Calculated properties

## Ba₇V₆Al₇ [P3̄m1]
GGA-PBE results
a: 6.008 Å
c-axis length: 17.64 Å

## ScInN2 [P4/mmm], +1.2% uniaxial strain along [110]
LDA results
energy difference ΔE with respect to the unstrained lattice: 1.516 meV atom⁻¹
applied uniaxial stress (σ > 0 for tension): 3.294 GPa

## ScPb₂TaO₆ [P4/mmm], Pmmm initial structure
SevenNet-l3i5 (machine-learned potential) results
E_form: -2.33 eV/atom

## ordered Ge₀.₇₅Si₀.₂₅ [P4̄m2]
GFN1-xTB (tight binding) results
mean atomic volume: 23.7 A^3/atom

## TaMoS₂Te₂ [P3m1], (0001) biaxial strain, ε = +2.4%
PBE+D3(BJ) results
strain perpendicular to the (0001) plane: -0.743 %

## TiSiO₄ [Cmmm]
LDA results
E_form: -3.24 eV/atom

## Zr2HfCN2 [I4/mmm]
PET-MAD-S 1.6 (machine-learned potential) results
mean atomic volume: 12.3 A^3/atom

## WAl [Cmmm]
LDA results
mean atomic volume: 14.8 A^3/atom

## ordered Sn₀.₅Ge₀.₅Se₂, two-dimensional (2D) nanosheet, +1.2% in-plane biaxial strain
GGA-PBEsol results
mean nearest-neighbor separation: 2.601 Å
thickness d from the bottommost to the topmost atom: 3.091 Å
shortest Ge nearest-neighbour distance: 2.571 Å
longest Ge–neighbour distance in the first coordination sphere: 2.600 Å

## Ta3WS8 [Cmmm]
r²SCAN results
mean atomic volume: 19.8 A^3/atom

## ScNbSi₂ [Pmn2₁], (010) biaxial strain, ε_∥ = +2.4%, ε_⊥ = 0
PET-MAD-S 1.6 (machine-learned potential) results
remark: without LO-TO splitting
highest phonon wavenumber at q = 0 (without LO–TO splitting): 386 1/cm

## WMoSe4, sheet
r²SCAN results
calculated minimum direct energy gap: 1.563 eV

## ordered PtPdGe₀.₅Si₁.₅ [Pm], +3% axial strain in the [001] direction
GGA-PBEsol results
mean atomic volume: 15.2 A^3/atom

## Zr5C2N3 [I4/mmm]
MACE-MPA-0 (machine-learned potential) results
min. optical phonon freq. at Γ (imag. as negative): 111.0 1/cm

## W₂NbCrN₄ [P3m1], (0001) biaxial strain, ε = -1%
PET-OMat-S (machine-learned potential) results
mean atomic volume: 9.9 A^3/atom

## elpasolite (K₂NaAlF₆), (110) biaxial strain, ε = +1%
GGA-PBEsol results
static k value: 7.5